DFT results

r2SCAN+D3(BJ) predicts that a TiVRuSn(110) slab in #216 (11.1 Å slab) has a work function of 4.34 eV.
r²SCAN gives V_Ag[0] (site 1 of 2) in AuAg4Al in #65 (simulation box of 36 atoms) a mean outward shift of the defect site's first shell of neighbours of -0.057 Å and a largest shift of a host atom of 0.146 Å.
Measurements on undoped CuGaS2 (chalcopyrite, I-42d) find a band gap of 2.38 eV (298 K). ωB97X predicts that Ta substituting for Ga in chalcopyrite CuGaS2 in I-42d (1 in 8) (remark: doubtful: the moment doesn't fit the electron count, so bands are partly filled on this k-mesh) has a theoretical widest gap near the Fermi level of 0.560 eV, a theoretical gap between filled and empty levels of 0.000 eV, a net spin moment of the cell of 1.75 μB and a largest spin moment on one atom of 1.175 μB.
WC gives V_Cl[0] in RbBrCl2 in #166 (simulation box of 48 atoms) a net spin moment of the cell of 1 μB and a largest spin moment on one atom of 0.558 μB.
r²SCAN predicts that a Fe5Ge(11-20) slab in #164 (4.0 Å slab) has a density of states within about 0.2 eV of the Fermi level of 0.646 states/eV per atom, a spin polarisation near the Fermi level of -50.19 % and a largest spin moment on one atom of 2.947 μB.
N12 gives the (10-10) surface of Rh2Ga2Ge in P-3m1 (10.7 Å film) a density of states within about 0.2 eV of the Fermi level of 0.553 states/eV per atom.
HSE gives Bi_Sn (site 1 of 3) in Ca2IrPd3Sn4 in #115 (1 out of 16) a substitution energy of 0.50 eV.
HSE gives Ge_Sb in Ba2Mg4Sn3Sb in #115 (1 out of 4) (remark: doubtful: it includes the strain energy of another functional's geometry) a substitution energy of 0.68 eV.
GGA-PBEsol predicts that Hf3ZrMn4Rh4Ge4 in #215 has a formation energy of -0.51 eV/atom.
HSE predicts that Cs2PtF4BrCl in #107 (remark: doubtful: the cell and its end members may not have kept one structure) has an energy of mixing from Cs2PtF4Cl2 and Cs2PtF4Br2 in the I4/mmm structure of 1.183 meV/atom.
PET-OMat-S (machine-learned potential) gives Ti4Cu5Ag in Cmmm a bulk modulus of 123 GPa.
GGA-PBEsol gives v_V[0] (site 1 of 4) in V15Ru in #221 (32-atom cell, Ru-rich growth conditions) a formation energy of 2.87 eV.
mBEEF gives PdNi2Si2 in P4/mbm a formation energy of -0.54 eV/atom.
SOGGA predicts that Y_La in La2AuZnSi2 in #187 (1 out of 8) has a density of states within about 0.4 eV of the Fermi level of 0.662 states/eV per atom.
HSE gives HfTiNiSi2 in #26 a volume of 14.6 Å³/atom.
GGA-PBEsol gives a (110) film of Hf4C3N (about 11 Å thick ({100} on the underlying cubic axes), with O for the outermost C) a work function of 2.71 eV.